Computed values

| Crystal | Space group | System | Functional | Remark | Surface formation energy [J/m^2] |
|---|---|---|---|---|---|
| Mo$_{2}$RuNi(100) surface | I4/mmm | 5.7 Å film | DFT-PBEsol | - | 3.23 |
| Ga$_{3}$AlN$_{4}$(11$\bar{2}$0) surface | R3m | 4.7 Å film | DFT-r2SCAN | - | 2.22 |
| NaCl-type indium monoselenide(001) surface | - | 8.7 Å film | vdW-DF-cx | doubtful: it includes the strain energy of another functional's geometry | 0.42 |
| tetrataenite (FeNi) | - | (110) facet, 8.7 Å film | MACE-MPA-0 (machine-learned potential) | - | 2.58 |
| Fe$_{3}$Pt$_{2}$Ni$_{5}$(110) surface | P4/mmm | 5.5 Å film | DFT-HSE06 | doubtful: it includes the strain energy of another functional's geometry | 1.84 |
| SnAs | P63/mmc | (10-10) surface, 13.7 Å film | DFT-HSE06 | doubtful: it includes the strain energy of another functional's geometry | 0.50 |
| K$_{2}$CuNbSe$_{4}$(010) surface | Fddd | 16.7 Å film | BEEF-vdW | doubtful: it includes the strain energy of another functional's geometry | 0.29 |
| Mg$_{2}$CdZn$_{2}$Te$_{5}$(100) surface | I$\bar{4}$m2 | 4.4 Å film | AM05 | doubtful: it includes the strain energy of another functional's geometry | 0.27 |
| La$_{2}$Cr$_{2}$CSi$_{2}$(100) surface | I4/mmm | 6.0 Å film | DFT-HSE06 | doubtful: it includes the strain energy of another functional's geometry | 0.83 |
| tellurium (Te) | P2$_{1}$2$_{1}$2$_{1}$ | (010) facet, 12.7 Å film | DFT-r2SCAN | - | 0.18 |
| Sc$_{5}$GeS$_{4}$(001) surface | I4/m | 10.4 Å film | DFT-r2SCAN | - | 0.67 |
| Zn$_{2}$ZrGe$_{2}$(100) surface | Cmcm | 7.6 Å film | DFT-PBEsol | - | 1.38 |
| cobalt phosphoselenide (CoPSe) | P2$_{1}$3 | (001) facet, 13.8 Å film | PET-OMat-S (machine-learned potential) | - | 0.97 |
| Ta$_{4}$Al$_{2}$CN(11$\bar{2}$0) surface | P$\bar{3}$m1 | 7.5 Å film | SevenNet-0 (machine-learned potential) | - | 2.18 |
| Ru7Co | P-6m2 | (11-20) surface, 6.7 Å film | DFT (LDA) | doubtful: it includes the strain energy of another functional's geometry | 4.03 |
| YNi4Sn6 | I-42m | (001) surface, 9.3 Å film | DFT-PBEsol | - | 0.74 |
| BaFe$_{2}$Si$_{2}$(101) surface | I4/mmm | 11.4 Å film | DFT-PBEsol | - | 1.51 |
| Cd$_{4}$HgS$_{4}$Te(010) surface | Cm | 4.2 Å film | DFT-r2SCAN | - | 0.30 |
| In$_{3}$AlSb$_{4}$(11$\bar{2}$0) surface | P3m1 | 6.8 Å film | DFT-r2SCAN | - | 0.44 |
| Pd$_{2}$Au$_{2}$Al(001) surface | I4/mmm | 9.0 Å film | DFT-r2SCAN | - | 1.03 |
| NaCaCoH$_{6}$(110) surface | F$\bar{4}$3m | 9.8 Å film | DFT-PBEsol | - | 0.61 |
| Ca$_{5}$Zn$_{4}$Ge(110) surface | P4/mmm | 10.1 Å film | DFT (LDA) | doubtful: it includes the strain energy of another functional's geometry | 1.00 |
| HfPtGe(001) surface | Pnma | 19.1 Å film | r2SCAN+rVV10 | - | 2.45 |
| InAlSb$_{2}$(11$\bar{2}$0) surface | R3m | 6.7 Å film | PBEsol+D3 | doubtful: it includes the strain energy of another functional's geometry | 0.70 |
| Sc$_{4}$Rh$_{5}$In(110) surface | P4/mmm | 4.5 Å film | DFT-r2SCAN | - | 1.57 |
| YScIr | P-62m | (10-10) surface, 12.2 Å film | DFT-HSE06 | doubtful: it includes the strain energy of another functional's geometry | 1.12 |
| Zr$_{2}$CoGe(001) surface | P2$_{1}$/m | 13.7 Å film | MACE-MPA-0 (machine-learned potential) | - | 1.69 |
| KHI$_{2}$(100) surface | I4/mcm | 11.8 Å film | PET-OMat-S (machine-learned potential) | - | 0.05 |
| Mg8ScPt6 | R-3 | (11-20) surface, 7.7 Å film | optB88-vdW | doubtful: it includes the strain energy of another functional's geometry | 1.38 |
| Ir$_{2}$Pd$_{3}$(10$\bar{1}$1) surface | R$\bar{3}$m | 9.4 Å film | DFT-HSE06 | doubtful: it includes the strain energy of another functional's geometry | 2.10 |
| ScIn$_{3}$S$_{6}$(010) surface | P2$_{1}$/m | 5.7 Å film | r2SCAN+D3(BJ)-ATM | - | 0.59 |
| BaPtGa(100) surface | P4/nmm | 11.6 Å film | rev-vdW-DF2 | doubtful: it includes the strain energy of another functional's geometry | 0.74 |